[DFT (r2SCAN)] orthorhombic NbRh₂Zn (No. 59): average atomic basin volume of niobium from Bader analysis = 12.6 Å^3, average atomic basin volume of rhodium from Bader analysis = 17.0 Å^3, average atomic basin volume of zinc from Bader analysis = 11.6 Å^3
[DFT (r2SCAN)] orthorhombic Mn₃Fe (No. 25): Mn 3d orbital occupancy per atom = 5.7, band center ε_3d − E_F of occupied Mn states = -2.83 eV, Fe 3d orbital occupancy per atom = 6.7, band center ε_3d − E_F of occupied Fe states = -2.70 eV
[DFT (r2SCAN)] V6RhCu (Pm-3): minimum V–V interatomic distance = 2.35 Å, closest V–Cu contact distance = 2.63 Å, closest V–Rh contact distance = 2.64 Å
[DFT (r2SCAN)] orthorhombic CaLa₃Zn₂ (No. 26): electric field gradient V_zz at Ca = -0.21 ×10²¹ V/m², asymmetry parameter η of the Ca EFG tensor = 0.54, absolute value of eQV_zz/h at the calcium nucleus = 0.205 MHz, position of the highest-frequency peak in the calcium NQR spectrum = 0.043 MHz
[DFT (r2SCAN)] PbCeV2O8 (I-4m2): hole effective mass in the ab plane = 1.5 m_e, hole effective mass along c = 0.97 m_e
[DFT (r2SCAN)] orthorhombic HfZnAl (No. 74): bulk resistivity times mean free path along the axis where the product is largest = 21.7 ×10⁻¹⁶ Ω m²
[DFT (r2SCAN)] orthorhombic Hf₅ZrZn₆ (No. 71): unscreened plasma energy of the conduction electrons = 2.55 eV, lowest bare plasma energy over all polarisations = 2.46 eV, energy of the lowest-lying plasmon = 16.03 eV, α_s (opaque sample) = 44 %, visible transmittance T_vis at a film thickness of 10 nm = 17 %, hyperbolic spectral bandwidth Δ(ħω) = 0.00 eV
[r2SCAN+rVV10] tetragonal Ba₂RhBiN (No. 123): absolute value of eQV_zz/h at the nitrogen nucleus = 3.20 MHz, position of the highest-frequency peak in the nitrogen NQR spectrum = 2.40 MHz
[DFT (r2SCAN)] orthorhombic VW₂Al (No. 40): modulus of rigidity (G) = 129 GPa, Young's modulus of elasticity = 328 GPa, Poisson's coefficient ν = 0.27, theoretical density = 12.5 g/cm^3, modulus of hydrostatic compression = 237 GPa, universal anisotropy = 0.28
[DFT (r2SCAN)] Ca5Au10Cd2 (Cmce): average atomic basin volume of calcium from Bader analysis = 13.1 Å^3, average atomic basin volume of gold from Bader analysis = 25.9 Å^3, average atomic basin volume of cadmium from Bader analysis = 19.0 Å^3
[r2SCAN+rVV10 shifted to the HSE06 gap] orthorhombic Sr₅Si₂P₆ (No. 55): a-axis refractive index at 589 nm = 3.17, refractive index for 589 nm light polarised parallel to the b-axis = 3.18, refractive index at 589 nm for light polarized along c = 3.22
[DFT (r2SCAN)] tetragonal Pt₂Cu₉Au (No. 123): mean Bader charge on platinum atoms = -0.69 e, mean Bader charge on copper atoms = 0.22 e, mean Bader charge on gold atoms = -0.57 e
[DFT (r2SCAN)] rhombohedral Mg₄Pd₃ (No. 148): unscreened plasma energy of the conduction electrons = 6.10 eV, lowest bare plasma energy over all polarisations = 6.03 eV, energy of the lowest-lying plasmon = 12.06 eV, plasmonic quality factor −ε_1/ε_2 at 633 nm = 2.3, α_s (opaque sample) = 21 %, visible transmittance T_vis at a film thickness of 10 nm = 51 %
[DFT (r2SCAN)] DyPdTl (P-62m): CIELAB lightness L* = 77, CIELAB a* = -3, CIELAB b* = 6, C* = 7
[DFT (r2SCAN)] rhombohedral Tl₂MgSnO₆ (No. 146): average atomic basin volume of thallium from Bader analysis = 16.0 Å^3, average atomic basin volume of magnesium from Bader analysis = 4.7 Å^3, average atomic basin volume of tin from Bader analysis = 9.9 Å^3, average atomic basin volume of oxygen from Bader analysis = 13.0 Å^3
[DFT (r2SCAN)] orthorhombic Zr₂GaP (No. 63): C11 = 198 GPa, C12 = 56.9 GPa, C13 = 122 GPa, C22 = 296 GPa, C23 = 50.2 GPa, C33 = 206 GPa